DFT results

r2SCAN+rVV10 gives a free-standing (-111) film of 6 cation layers cut from monoclinic (P21/c) Hf0.5Zr0.5O2 (Hf and Zr in alternate planes, bare, doped with 1 La for Hf and 1 interstitial H per 44 Å² cell, dopants in the second cation layer) (remark: not checked against measurements) an average ECN of La of 6.6, an average length of the bonds formed by lanthanum of 2.363 Å, an average atoms-in-molecules (AIM) charge on lanthanum of 2.14 e, a shortest lanthanum–hydrogen distance of 3.82 Å and a change in bond vectors far from the dopant atoms (mean) of 0.02 Å.
r2SCAN+rVV10 gives a free-standing (101) film of 6 cation layers cut from tetragonal (P42/nmc) HfO2 (indexed on a 3.6 × 3.6 × 5.2 Å cell, 1×2 cell, bare, doped with 2 La for Hf and 1 O vacancy per 89 Å² cell, dopants in the middle layers) (remark: not checked against measurements; the doped film is only metastable) an average ECN of La of 7.85, an average length of the bonds formed by lanthanum of 2.423 Å, an average atoms-in-molecules (AIM) charge on lanthanum of 2.16 e, a shortest interatomic distance d(La–La) of 6.13 Å, a min. V_O–La spacing of 4.01 Å and a change in bond vectors far from the dopant atoms (mean) of 0.15 Å.